formula  symmetry  case  theory  remark  surface energy γ [J/m2]
CoCu₂Ni (11-20) surface  P3m1, trigonal  6.2 Å slab  EAM (force field)  -  1.92
Al₂PdPt₈ (001) surface  C2/m, monoclinic  17.8 Å slab  WC  doubtful: it includes the strain energy of another functional's geometry  2.27
Ru₃Ti₄W (110) surface  P4/mmm, tetragonal  8.6 Å slab  r2SCAN+rVV10  -  3.13
O₃U (100) surface  P2₁2₁2₁, orthorhombic  5.2 Å slab  HISS  doubtful: it includes the strain energy of another functional's geometry  0.44
O₂Sr (100) surface  Immm, orthorhombic  18.9 Å slab  PBEsol+D3(BJ)  doubtful: it includes the strain energy of another functional's geometry  1.07
Ag₇Cu₃ (110) surface  P4/mmm, tetragonal  6.0 Å slab  EAM (force field)  -  1.03
Sc₄Zn (101) surface  I4/mmm, tetragonal  6.4 Å slab  HSE12  doubtful: it includes the strain energy of another functional's geometry  1.35
Fe₄Hf₅Mo (110) surface  P4/mmm, tetragonal  8.8 Å slab  GGA-PBEsol  -  2.45